Compound  Space group  Case  measured  Method  Remark  Result
GeSiO4  Pmn21  (010) facet, film 17.3 angstroms in thickness  -  PBEsol  -  electron affinity 5.28 eV
GaZnAlO4 (gallium zinc aluminum oxide)  R3m  neutral gallium-on-aluminum antisite defect, 28-atom host supercell, chemical potentials taken from the elemental phases  -  SevenNet-l3i5 (machine-learned potential)  -  defect formation energy 2.44 eV
Nb6AlGa  Pm-3  neutral Al-on-Nb antisite, 32-atom cell  -  PBEsol  -  density of states within about 0.4 eV of the Fermi level 1.032 states/eV per atom
Na2WO4 (sodium tungsten oxide)  Fd-3m  -  -  optB88-vdW  -  calculated band gap 4.92 eV
MgZnCl4 (magnesium zinc chloride)  C2/m  -  -  HSE06@PBE  -  calculated widest gap near the Fermi level 5.859 eV; calculated gap between filled and empty levels 5.859 eV
Ta3NbO10 (tantalum niobium oxide)  Pm  -  -  SevenNet-0+D3(BJ) (machine-learned potential)  doubtful: it relaxed to a cell whose proportions differ from the given one's by over 8%  energy of mixing from Ta2O5 and Nb2O5 in the Pbam structure 0.746 meV/atom
InCl (indium chloride)  Cmcm  (001) facet, film 9.0 angstroms in thickness  -  HSE06@PBE  -  calculated smallest direct gap 2.664 eV
alpha-ThSi2-type LaSi2  I41/amd  (100) surface, 10.7 Å film  -  LDA  doubtful: it includes the strain energy of another functional's geometry  surface energy 1.23 J/m2
TiSn2Se6 (titanium tin selenide)  -  indium atom occupying a tin lattice site in a sheet, 1 in every 6 substituted  -  RPBE  -  calculated gap between filled and empty levels 0.000 eV
intermetallic InBi  P4/nmm  (100) facet, film 12.2 angstroms in thickness  -  PBEsol  doubtful  density of states within about 0.2 eV of the Fermi level 0.508 states/eV per atom
diamond (C)  -  -  band gap 5.5 eV (diamond, 300 K)  HSE06@PBE  -  calculated widest gap near the Fermi level 5.348 eV; calculated gap between filled and empty levels 5.348 eV
ZrCl4 (zirconium chloride)  P2/c  -  -  HSEsol  -  calculated band gap 4.80 eV
LaLuO3 (lanthanum lutetium oxide)  P3m1  (11-20) facet, film 7.5 angstroms in thickness  -  PBE  -  electron affinity 1.38 eV
Al3Co  -  (111) film, about 11 Å thick, with Ag for the outermost Al  -  LDA  -  density of states within about 0.2 eV of the Fermi level 0.468 states/eV per atom
Hf2CSi  Pmn21  (100) facet, film 8.0 angstroms in thickness  -  PBEsol  -  mean distance to the nearest neighbour 2.259 Å; distance between the film's outermost nuclei 7.357 Å; shortest distance between two atoms 2.071 Å
ZrSnSe4 (zirconium tin selenide)  Imma  (110) facet, film 8.2 angstroms in thickness  -  PBE  -  mean distance to the nearest neighbour 2.603 Å; distance between the film's outermost nuclei 6.383 Å; shortest distance between two atoms 2.559 Å